First-principles data

At the hybrid DFT (HSE06) level, Nb on Sn's site next to Zn on Sn's site in rutile SnO2 [P42/mnm] (charge 0, spin 1/2, about Cs symmetry, nucleus: Sn with 6 O at 2.01 to 2.08 Å, 4.7 Å from the atom with the most spin) (remark: the isotropic part lacks core polarization) shows an isotropic ¹¹⁹Sn hyperfine coupling constant A_iso of 14.7 MHz and a ¹¹⁹Sn dipolar hyperfine coupling T (A∥ = a_iso + 2T) of 0.33 MHz.